DFT results

Formula; Symmetry; System; Functional; Result
Al2SbAs; P-4m2; Zr on Al's site; r²SCAN+rVV10, against HSE06's band edges; "defect's deepest level, from the nearer band edge 0.39 eV; Zr's donor level below the conduction-band bottom 0.39 eV"
ScAlSe3; #62; (100) face; r²SCAN+rVV10; surface energy 0.1 J/m2
Co3NiCu8; #164; -; r2SCAN; magnetic moment 0.0 μB/atom
Zn2AsCl; I-42d; -; r²SCAN+rVV10; bulk modulus 45 GPa
KC4; #51; (010) face, same orientation, cut at a different position; r²SCAN+rVV10; surface energy 0.4 J/m2
Pb2ZrTiO6; P4mm; (110) surface; band alignment (HSE06, as a correction to r²SCAN); "barrier for electrons from GaAs by HSE06 1.21 eV; barrier for holes from GaAs by HSE06 0.89 eV; limiting barrier from GaAs by HSE06 at the most stable face 0.89 eV"
Sr3Bi2Se6; #166; -; HSE06; "calculated least direct gap 1.24 eV; calculated band gap with spin-orbit coupling 0.60 eV"
NiPdPt2; #123; -; r2SCAN; "shear modulus 91 GPa; Young's modulus 241 GPa"